{"formula": "intermetallic Y3Pd7", "sg": "C2/m", "xc": "r2SCAN meta-GGA", "avg. Bader vol. (Y) [Å^3]": 13.7, "avg. Bader vol. (Pd) [Å^3]": 19.9}
{"formula": "intermetallic CaTiIr2Al", "sg": "I-4m2", "xc": "r2SCAN meta-GGA", "avg. Bader vol. (Ca) [Å^3]": 13.2, "avg. Bader vol. (Ti) [Å^3]": 10.6, "avg. Bader vol. (Ir) [Å^3]": 31.2, "avg. Bader vol. (Al) [Å^3]": 6.8}
{"formula": "As1 Si1 Te2 Zr2", "sg": "P-4m2", "xc": "r²SCAN+rVV10", "avg. Bader vol. (Zr) [Å^3]": 14.7, "avg. Bader vol. (Si) [Å^3]": 18.0, "avg. Bader vol. (As) [Å^3]": 20.9, "avg. Bader vol. (Te) [Å^3]": 35.8}
{"formula": "intermetallic V4WFe", "sg": "P4/mmm", "xc": "r2SCAN meta-GGA", "avg. Bader vol. (V) [Å^3]": 11.6, "avg. Bader vol. (W) [Å^3]": 18.8, "avg. Bader vol. (Fe) [Å^3]": 15.3}
{"formula": "C8H11Cl2NPtSe", "sg": "P-1", "xc": "r²SCAN+rVV10", "avg. Bader vol. (N) [Å^3]": 10.8, "avg. Bader vol. (H) [Å^3]": 5.6, "avg. Bader vol. (Pt) [Å^3]": 21.2, "avg. Bader vol. (C) [Å^3]": 10.6, "avg. Bader vol. (Se) [Å^3]": 22.9, "avg. Bader vol. (Cl) [Å^3]": 30.4}
{"formula": "intermetallic ScZrCu", "sg": "Fmmm", "xc": "r2SCAN meta-GGA", "avg. Bader vol. (Sc) [Å^3]": 12.8, "avg. Bader vol. (Zr) [Å^3]": 23.6, "avg. Bader vol. (Cu) [Å^3]": 21.0}
{"formula": "I1 Rb3 Se1", "sg": "Pnma", "xc": "r²SCAN+rVV10", "avg. Bader vol. (Rb) [Å^3]": 31.8, "avg. Bader vol. (Se) [Å^3]": 54.6, "avg. Bader vol. (I) [Å^3]": 63.2}
{"formula": "magnesium silver germanide (Mg2AgGe)", "sg": "P4/mmm", "xc": "r2SCAN meta-GGA", "avg. Bader vol. (Mg) [Å^3]": 6.3, "avg. Bader vol. (Ag) [Å^3]": 30.1, "avg. Bader vol. (Ge) [Å^3]": 31.2}
{"formula": "lithium rhodium tin oxide (Li4RhSnO6)", "sg": "C2", "xc": "r2SCAN meta-GGA", "avg. Bader vol. (Li) [Å^3]": 3.0, "avg. Bader vol. (Rh) [Å^3]": 10.7, "avg. Bader vol. (Sn) [Å^3]": 9.7, "avg. Bader vol. (O) [Å^3]": 13.6}
{"formula": "BaAuSnGe2", "sg": "I4mm", "xc": "r2SCAN meta-GGA", "avg. Bader vol. (Ba) [Å^3]": 26.7, "avg. Bader vol. (Au) [Å^3]": 26.3, "avg. Bader vol. (Sn) [Å^3]": 26.4, "avg. Bader vol. (Ge) [Å^3]": 22.3}
{"formula": "intermetallic Rh2VIn", "sg": "P4/mmm", "xc": "r2SCAN meta-GGA", "avg. Bader vol. (Rh) [Å^3]": 17.6, "avg. Bader vol. (V) [Å^3]": 9.5, "avg. Bader vol. (In) [Å^3]": 15.4}
{"formula": "intermetallic NbV2Al4", "sg": "I4/mmm", "xc": "r2SCAN meta-GGA", "avg. Bader vol. (Nb) [Å^3]": 18.8, "avg. Bader vol. (V) [Å^3]": 13.2, "avg. Bader vol. (Al) [Å^3]": 15.5}